Computed values

Compound & Space group & Case & Method & Remark & Result \\
\hline
rutile SnO2 & P42/mnm & Zn on Sn's site, charge -1, spin 1/2, about Cs symmetry & DD-PBE0 on HSE06 geometries & - & sum of O atomic spin populations 1.02 electrons; sum of Sn atomic spin populations -0.01 electrons; sum of Zn atomic spin populations 0.00 electrons \\
baddeleyite (ZrO2) & - & complex formed by an O monovacancy and Zr-site Ti, defect charge 0, spin quantum number 1, O lattice site coordinated to 3 Zr, ⟨d⟩ = 2.09 Å, point symmetry approx. C1 & HSE06 hybrid DFT & - & sum of O atomic spin populations 0.35 electrons; sum of Ti atomic spin populations 1.25 electrons; sum of Zr atomic spin populations 0.40 electrons \\
ZrSiO4 & I41/amd & P on Si's site, charge 0, spin 1/2, about Cs symmetry & DD-PBE0 on HSE06 geometries & this charge is never the stable one & sum of O atomic spin populations 0.22 electrons; sum of P atomic spin populations 0.01 electrons; sum of Si atomic spin populations 0.02 electrons; sum of Zr atomic spin populations 0.76 electrons \\
α-quartz SiO2 & - & Si-site Os, charge state +2, total spin 1, approximate point group C2 & DD-PBE0 on HSE06 geometries & the ground state is unsure & sum of O atomic spin populations 0.82 electrons; sum of Os atomic spin populations 1.16 electrons; sum of Si atomic spin populations 0.02 electrons \\